r2SCAN meta-GGA predicts that SnGaSc4N (space group Cmcm, no. 63) has a principal EFG component V_zz at the N site of 2.54 ×10²¹ V/m², a N quadrupolar asymmetry parameter η_Q of 0.01, an abs(C_Q) for N of 1.26 MHz and a max. NQR freq. (N) of 0.947 MHz.
HSE06 hybrid DFT predicts that V4O5F7 (space group P1, no. 1) has a calculated min. direct gap of 2.97 eV.
r2SCAN meta-GGA predicts that Al2Au5Ag5 (space group C2/m, no. 12) has an imaginary part of the interband dielectric function at 0.5 eV of 123, an imaginary part of the interband dielectric function at 0.75 eV of 60, an imaginary part of the interband dielectric function at 1 eV of 37, an imaginary part of the interband dielectric function at 1.25 eV of 21, an imaginary part of the interband dielectric function at 1.5 eV of 13 and an imaginary part of the interband dielectric function at 2 eV of 8.3.
r2SCAN meta-GGA predicts that NbLi2S3 (space group P-1, no. 2) has a hole effective mass at 16° from [11−1] of 1.4 m0, a hole effective mass at 6° from [101] of 2.1 m0 and a hole effective mass at 13° from [1−1−1] of 7.1 m0.
r2SCAN shifted to the HSE06 gap predicts that Ru6Bi4O19 (space group P1, no. 1) has a calculated energy difference ΔE (absorption onset minus band gap) of 0.00 eV, a photon energy hν at the 10 per micron onset of direct absorption of 0.95 eV, a direct optical absorption coefficient α at λ = 589 nm of 33 per μm and a theoretical maximum power conversion efficiency of a 0.5 μm thick solar cell from direct absorption of 30.4 %.
r2SCAN meta-GGA predicts that AuPd2Mo (space group P4/mmm, no. 123) has a mean Mo Bader volume of 13.7 Å^3, a mean Pd Bader volume of 15.5 Å^3 and a mean Au Bader volume of 17.6 Å^3.
r2SCAN meta-GGA predicts that La3SbO7 (space group Cmcm) has a shortest Sb–O distance of 1.99 Å and a shortest La–O distance of 2.34 Å.
r2SCAN+U predicts that PuCs2O2Cl4 (space group C2/m, no. 12) has a magnetic moment per atom of 0.2 μB/atom.
r2SCAN meta-GGA predicts that Ni2La3Si3 (space group Cmcm, no. 63) has a mean La Bader volume of 23.3 Å^3, a mean Ni Bader volume of 16.6 Å^3 and a mean Si Bader volume of 22.0 Å^3.
r2SCAN+U gives CrCoLi4O6 (space group C2, no. 5) an energy above the convex hull of 61 meV per atom and a calculated density of 3.98 g cm⁻³.
r2SCAN meta-GGA predicts that Ru2InP (space group Pmmn) has a CIELAB lightness L* of 71, a CIELAB a* of 1, a CIELAB yellow-blue coordinate b* of -4 and a C*_ab of 4.
r2SCAN shifted to the HSE06 gap predicts that Cu3YSr2O6 (space group P4/mmm, no. 123) has a zero-frequency electronic refractive index of 2.16, an electronic dielectric constant of 4.69, a refractive index n (λ = 589 nm) of 2.28, a zero-frequency electronic birefringence Δn(0) of 0.305, a Δn at 589 nm of 0.405 and an Abbe value of 12.